DFT results

PBEsol predicts that tetragonal MgYScCo2 in I-4m2 has a volume of 17.9 Å^3/atom.

MACE-MPA-0 (machine-learned potential) gives Y3Au2Ga in P4/mmm a volume of 23.4 Å^3/atom.

MACE-MPA-0 (machine-learned potential) gives tetragonal Sr2PdH4 in I4/mmm a volume of 15.3 Å^3/atom.

rMS-RPBEl gives monoclinic ordered LiGaS1.5Se0.5 in C2 a volume of 21.7 Å^3/atom.

PBEsol gives orthorhombic ordered In0.5Ga0.5P0.5As0.5 in Pmm2 a volume of 23.9 Å^3/atom.

SevenNet-0 (machine-learned potential) predicts that rhombohedral CaB2HfO6 in R-3c ((0001)-plane biaxial strain: -1.2%) has a volume of 11.4 Å^3/atom.

OFR2 predicts that tetragonal BaNaN in I4mm has a volume of 19.8 Å^3/atom.

PET-MAD-S 1.6 (machine-learned potential) gives trigonal V2PdAgS4 in P-3m1 a volume of 16.5 Å^3/atom.

r2SCAN gives GeSi7C2 in R3m (-3% biaxial strain in the (0001) plane) a volume of 15.7 Å^3/atom.

PET-OMAD-S+D3(BJ) (machine-learned potential) predicts that LuScS2BrCl in Pmm2 has a volume of 23.4 Å^3/atom.

r2SCAN predicts that monoclinic Sr2CaIn3Bi6 in C2/m has a volume of 31.0 Å^3/atom.

BEEF-vdW predicts that Ba2CoSi in R3m has a volume of 33.8 Å^3/atom.

PBEsol+D3(BJ) predicts that tetragonal ordered Rb2S0.5Se0.5 in P4/mmm has a volume of 37.5 Å^3/atom.

PET-OMAD-S (machine-learned potential) predicts that InAl4As4Sb in Imm2 has a volume of 25.1 Å^3/atom.

PBEsol predicts that BaO in P63/mmc (started as wurtzite) has a volume of 24.1 Å^3/atom.

PET-MAD-S 1.6 (machine-learned potential) gives Sc2HfZn in P4/mmm a volume of 21.0 Å^3/atom.

LDA gives tetragonal La2Cu in I4/mcm (remark: doubtful: it relaxed to a cell whose proportions differ from the given one's by over 8%) a volume of 25.3 Å^3/atom.

PBEsol gives tetragonal YCuMnGe2 in I-4m2 (under uniaxial strain of -0.75% in the [110] direction) a volume of 16.6 Å^3/atom.

MACE-MPA-0 (machine-learned potential) predicts that monoclinic ordered Sr0.5Ca0.5N2 in C2 (under uniaxial strain of +2% in the [010] direction) has a volume of 15.4 Å^3/atom.

BEEF-vdW gives tetragonal Na2CdI4 in I-42m (remark: doubtful: it relaxed to a cell whose proportions differ from the given one's by over 8%) a volume of 48.3 Å^3/atom.

PBEsol gives orthorhombic MgSc2O4 in Imma a volume of 11.7 Å^3/atom.

rVV10 predicts that TaPt5 in C2/m (+3% biaxial strain in the (001) plane) has a volume of 16.9 Å^3/atom.

PBEsol predicts that tetragonal Zn2YSi2 in P4/mmm has a volume of 16.9 Å^3/atom.

PBEsol predicts that orthorhombic TiW2Sn in Ama2 has a volume of 16.5 Å^3/atom.